Simulation summary

Calculations on Li2HgBr4 [Fd-3m] with r²SCAN+rVV10 yield a crystal density of 4.94 g/cm³, an energy above the convex hull of competing phases of 21 meV/atom and an E_coh of 2.62 eV per atom. Calculations on S1 Se1 Si2 Ti2 [P4mm, No. 99] with r2SCAN meta-GGA yield a crystal density of 4.65 g/cm³, an energy above the convex hull of competing phases of 40 meV/atom, an E_coh of 5.02 eV per atom and a DOS(EF) of 0.16 per eV per atom. With r2SCAN meta-GGA, we obtain for Zr3Ge2AsSeS2 [Pmmn] a crystal density of 6.36 g/cm³, an energy above the convex hull of competing phases of 43 meV/atom, an E_coh of 5.26 eV per atom and a DOS(EF) of 0.27 per eV per atom. With r2SCAN meta-GGA, we obtain for Ba3 Pt1 S3 Se3 Zr1 [Cc, No. 9] a crystal density of 5.53 g/cm³, an energy above the convex hull of competing phases of 67 meV/atom and an E_coh of 4.95 eV per atom. With r²SCAN+U, we obtain for K16 Mo7 Ni1 O32 [Pm, No. 6] (no spin) a crystal density of 3.09 g/cm³. Calculations on O2 Ru1 [Pnma, No. 62] with r²SCAN+rVV10 yield a crystal density of 6.45 g/cm³, an energy above the convex hull of competing phases of 128 meV/atom, an E_coh of 5.24 eV per atom and a DOS(EF) of 0.24 per eV per atom. When O2 Ru1 (P42/mnm) is measured, the cohesive energy is 5.02 eV per atom (heats of formation). When O2 Ru1 (rutile, P42/mnm) is measured, the density is 6.97 g/cm³. Calculations on F1 Li1 O2 Ti1 [C2/m, No. 12] with r²SCAN+rVV10 yield a crystal density of 3.35 g/cm³, an energy above the convex hull of competing phases of 57 meV/atom and an E_coh of 5.88 eV per atom. With r²SCAN+rVV10, we obtain for BaSrBe4N4 [I4/mcm] a crystal density of 4.17 g/cm³, an energy above the convex hull of competing phases of 12 meV/atom and an E_coh of 5.10 eV per atom. Calculations on Ag1 Ba1 F6 [R-3m, No. 166] with r2SCAN meta-GGA yield a crystal density of 5.04 g/cm³, an energy above the convex hull of competing phases of 11 meV/atom, an E_coh of 3.51 eV per atom and a DOS(EF) of 0.40 per eV per atom. With r2SCAN meta-GGA, we obtain for Hf2 N13 Y9 [P4/mmm, No. 123] a crystal density of 6.46 g/cm³, an energy above the convex hull of competing phases of 127 meV/atom, an E_coh of 6.38 eV per atom and a DOS(EF) of 0.15 per eV per atom. With r²SCAN+rVV10, we obtain for Mg1 S3 Te1 Zn3 [Cmc21, No. 36] a crystal density of 4.15 g/cm³, an energy above the convex hull of competing phases of 44 meV/atom and an E_coh of 3.33 eV per atom. With r2SCAN meta-GGA, we obtain for Al1 La2 Rh2 [C2/c, No. 15] a crystal density of 7.62 g/cm³, an energy above the convex hull of competing phases of 2 meV/atom, an E_coh of 5.31 eV per atom and a DOS(EF) of 0.43 per eV per atom. Calculations on MgBe2N2 [P-3m1] with r²SCAN+rVV10 yield a crystal density of 3.10 g/cm³, an energy above the convex hull of competing phases of -99 meV/atom and an E_coh of 5.10 eV per atom. Calculations on O4 Y5 [P63/mmc, No. 194] with r2SCAN meta-GGA yield a crystal density of 4.55 g/cm³, an energy above the convex hull of competing phases of 79 meV/atom, an E_coh of 6.34 eV per atom and a DOS(EF) of 0.15 per eV per atom. With r²SCAN+rVV10, we obtain for Ba1 Ga4 Se7 [Pmn21, No. 31] a crystal density of 5.17 g/cm³, an energy above the convex hull of competing phases of 3 meV/atom and an E_coh of 3.80 eV per atom. Calculations on Ag1 La3 O6 [P2/m, No. 10] with r2SCAN meta-GGA yield a crystal density of 6.66 g/cm³, an energy above the convex hull of competing phases of -7 meV/atom and an E_coh of 6.03 eV per atom.